Simulation summary

wurtzite-structure GaN containing 16.7 at.% calcium and 8.33 at.% tantalum relative to total cations (0 GPa, one Ga₃₆Ca₈Ta₄N₄₈ quasirandom supercell, lowest of the unconstrained ferroelectric switching paths found, 48 formula units) was studied in r2SCAN+rVV10 (remark: not checked against measurements), where its activation barrier for ferroelectric switching equals 83.6 meV per formula unit.